Computed values

* NbNi2, (001) film, about 11 Å thick (on the ordered crystal's own axes), with W for the outermost Nb: DFT-HSE06 electron work function 5.02 eV
* intermetallic La2ZnIn(110) (space group P4/mmm, No. 123), 8.0 Å film: HSE12 electron work function 3.22 eV